Within r2SCAN+rVV10, La4GeSb2 (space group I-42d) is found to have a states at the Fermi level per eV per atom of its element (La 5d) of 1.30, a states at the Fermi level per eV per atom of its element (La 4f) of 0.11, a states at the Fermi level per eV per atom of its element (Ge 4s) of 0.010, a states at the Fermi level per eV per atom of its element (Ge 4p) of 0.18, a states at the Fermi level per eV per atom of its element (Sb 5s) of 0.009 and a states at the Fermi level per eV per atom of its element (Sb 5p) of 0.13.

Y₂VPt₉ (space group P4/mmm) was studied in r2SCAN, where its states at the Fermi level per eV per atom of its element (Y 4d) equals 0.13, its states at the Fermi level per eV per atom of its element (V 3d) equals 1.38 and its states at the Fermi level per eV per atom of its element (Pt 5d) equals 0.63.